Formula, Symmetry, Method, Energy relative to the P6/mmm order with 67% unlike pairs [meV/atom]
Ni3AuSn2, P63/mmc, PBEsol, -76.31